B2O3 [Ia-3], temperature: 100 by Boltzmann equation in r2SCAN => average phonon linewidth-to-frequency ratio at 100 K from the Boltzmann transport equation with r2SCAN 8.50 %